At the DFT-r2SCAN level, a Zn atom (bonded to 4 O at 1.89 to 2.11 Å) in amorphous InGaZnO4 of low density (5.24 g/cm³) (defect-free, quenched sample 6) (remark: such values missed their lab check; a learned potential made the glass; the sign means little, as η is near 1) shows a ⁶⁷Zn C_Q of 27.4 MHz and a quadrupolar asymmetry parameter ηQ of 0.96.